Computed values

| formula | symmetry | functional | remark | highest zone-center phonon frequency [cm⁻¹] |
|---|---|---|---|---|
| orthorhombic Li$_{3}$PSe$_{4}$ | Pmn2$_{1}$ | PBEsol | without LO-TO splitting | 444 |